Computed values

formula & case & functional & remark & q_Bader of the reacting Ti atom at the transition state [e] & q_Bader of the reacting N atom at the transition state [e] & q_Bader of the reacting C atom at the transition state [e] & q_Bader of the reacting H atom at the transition state [e] \\
\hline
bare TiN(100) surface & reaction HfCp(NMe2)3 → C11H22HfN3* + H* (by C-H scission, with the H going to the surface's N; HfCp(NMe2)3 = (cyclopentadienyl)tris(dimethylamido)hafnium), 1.16 nm² supercell & r2SCAN+rVV10 & crowded by its periodic images & 1.87 & -1.72 & -0.07 & 0.36 \\